Relaxed structures from a DFT study of Si3Ge (P-4m2) with Tl on 3.12% of the Ge sites (3.8×10²⁰ cm⁻³); ordered alloy, periodic array of neutral dopants, at the undoped r2SCAN lattice

They can include metastable forms, forms that only their symmetry keeps from distorting, and reference structures, such as a clean host or a free molecule. Many lattices were held, and may come from another functional.

A doped cell (31 Ge, 96 Si and 1 Tl atoms), relaxed in r2SCAN on the undoped crystal's lattice:
128
Lattice="7.7711 7.7711 10.9852 7.7711 -7.7711 -10.9852 -7.7711 7.7711 -10.9852" pbc="T T T"
Si 1.94 0 -17.879
Ge 0 0 -16.475
Ge 3.883 0 -16.474
Si 3.887 -1.944 -15.073
Si 0 1.944 -15.075
Si 3.887 1.944 -15.073
Si -1.942 1.944 -13.731
Si 1.942 1.944 -13.731
Si 5.83 -3.893 -12.386
Si 1.943 0 -12.389
Si 5.83 0 -12.39
Si -1.942 3.887 -12.386
Si 1.942 3.887 -12.386
Si 5.83 3.893 -12.386
Ge 3.886 -3.886 -10.985
Ge 7.771 -3.866 -10.977
Ge 0 0 -10.985
Ge 3.887 0 -10.988
Ge -3.886 3.886 -10.985
Ge 0 3.887 -10.982
Ge 3.886 3.886 -10.985
Ge 7.771 3.866 -10.977
Si 3.887 -1.942 -9.584
Si 7.771 -1.928 -9.584
Si 0 1.943 -9.581
Si 3.887 1.942 -9.584
Si 7.771 1.928 -9.584
Si -3.893 5.83 -9.585
Si 0 5.83 -9.581
Si 3.893 5.83 -9.585
Si 7.771 -5.725 -9.494
Si 7.771 5.725 -9.494
Si 5.821 -5.808 -8.214
Si 9.721 -5.808 -8.214
Si 1.944 -1.942 -8.24
Si 5.828 -1.943 -8.239
Si 1.944 1.942 -8.24
Si 5.828 1.943 -8.239
Si -1.947 5.83 -8.241
Si 1.947 5.83 -8.241
Si 5.821 5.808 -8.214
Si 9.721 5.808 -8.214
Si 5.817 -3.878 -6.882
Si 9.725 -3.878 -6.882
Si 1.944 0 -6.896
Si 5.827 0 -6.896
Si 9.715 0 -6.896
Si -1.944 3.887 -6.898
Si 1.944 3.887 -6.898
Si 5.817 3.878 -6.882
Si 9.725 3.878 -6.882
Si -1.946 7.771 -6.894
Si 1.946 7.771 -6.894
Si 5.831 7.771 -6.894
Ge 7.771 -3.884 -5.494
Ge 0 0 -5.495
Ge 3.887 0 -5.491
Ge 7.771 0 -5.493
Ge 11.656 0 -5.491
Ge -3.884 3.887 -5.493
Ge 0 3.883 -5.496
Ge 3.884 3.887 -5.493
Ge 7.771 3.884 -5.494
Ge 0 7.771 -5.493
Ge 3.888 7.771 -5.489
Si 3.893 -1.954 -4.104
Si 11.649 -1.954 -4.104
Si 7.771 -1.944 -4.089
Si 0 1.94 -4.091
Si 7.771 1.944 -4.089
Si 3.893 1.954 -4.104
Si 11.649 1.954 -4.104
Si 0 5.825 -4.091
Si 3.884 5.827 -4.088
Si 7.771 5.827 -4.09
Si 0 9.717 -4.091
Si 3.884 9.715 -4.088
Si 1.963 -1.95 -2.771
Si 13.579 -1.95 -2.771
Si 1.963 1.95 -2.771
Si 13.579 1.95 -2.771
Si 5.828 -1.943 -2.747
Si 9.714 -1.943 -2.747
Si 5.828 1.943 -2.747
Si 9.714 1.943 -2.747
Si -1.941 5.824 -2.744
Si 1.941 5.824 -2.744
Si 5.829 5.827 -2.746
Si 9.713 5.827 -2.746
Si -1.941 9.718 -2.744
Si 1.941 9.718 -2.744
Si 2.046 0 -1.491
Si 13.496 0 -1.491
Si 5.843 0 -1.402
Si 9.699 0 -1.402
Si 1.941 3.878 -1.401
Si 5.829 3.885 -1.401
Si 9.713 3.885 -1.401
Si 1.941 7.771 -1.405
Si 5.828 7.771 -1.404
Si 1.941 11.664 -1.401
Tl 0 0 0
Ge 3.905 0 -0.008
Ge 7.771 0 0.001
Ge 11.637 0 -0.008
Ge 3.885 3.885 0
Ge 7.771 3.884 0.003
Ge 0 7.771 -0.001
Ge 3.884 7.771 -0.003
Si 3.878 1.941 1.401
Si 7.771 1.941 1.405
Si 11.664 1.941 1.401
Si 3.885 5.829 1.401
Si 7.771 5.828 1.404
Si 3.885 9.713 1.401
Si 5.824 1.941 2.744
Si 9.718 1.941 2.744
Si 1.943 5.828 2.747
Si 5.827 5.829 2.746
Si 1.943 9.714 2.747
Si 5.827 9.713 2.746
Si 5.827 3.884 4.088
Si 9.715 3.884 4.088
Si 5.827 7.771 4.09
Ge 3.887 3.884 5.493
Ge 7.771 3.888 5.489
Ge 11.655 3.884 5.493
Si 7.771 5.831 6.894
